According to WC, ScInSiGeO7 in #1 has an enthalpy of mixing ΔH_mix from the C2 end members ScInGe2O7 and ScInSi2O7 of 6.469 meV per atom.